| formula | case | theory | result |
|---|---|---|---|
| CO adsorbed on Co(0001) | 0.85 nm² cell | rev-vdW-DF2 | work function of the adsorbate-covered surface at 9.4 per nm² 7.07 eV; mean atoms-in-molecules (Bader) net charge per adsorbate at 9.4 per square nanometre -0.37 e; work function of the adsorbate-covered surface at 10.6 per nm² 7.05 eV; mean atoms-in-molecules (Bader) net charge per adsorbate at 10.6 per square nanometre -0.33 e; work function of the adsorbate-covered surface at 11.8 per nm² 7.13 eV; mean atoms-in-molecules (Bader) net charge per adsorbate at 11.8 per square nanometre -0.30 e |
| pseudomorphic Co film on Ag(111) | 1 monolayer | r2SCAN+rVV10 | electronic work function (EWF) 4.61 eV; d_min between first-ML atoms and substrate Ag 2.71 Å; mean Bader charge per first-layer atom 0.07 e; absolute Hirshfeld spin moment per atom of the top layer 2.03 Bohr magnetons; d-band centre of the outermost atomic layer, referenced to the Fermi energy -1.27 eV |